compound, symmetry, method, remark, formation energy [eV/atom]
In3Ga2AlP6, P3m1, PBEsol, -, -0.30
HfSSe, #12, PET-OMat-S (machine-learned potential), doubtful: it includes the strain energy of another functional's geometry, -1.45